DFT results

Hf1 Mg1 Na2 Te4 (#10) | HISS (remark: doubtful) | electron band mass 0.39 m_e
C7 Pb1 Si6 (#119) | r2SCAN | electron band mass 0.33 m_e
As1 B4 P2 Sb1 (#115) | HLE17 | electron band mass 0.35 m_e
Al4 Ge1 Hf1 O10 (#38) | PBEsol | electron band mass 0.51 m_e